Simulation summary

With DFT-r2SCAN, we obtain for Ir self-diffusion along the Σ5 (001) twist grain boundary in fcc Ir (remark: this method missed its lab check; may depend on the cell's width) a formation energy of the Ir self-interstitial of 2.68 eV.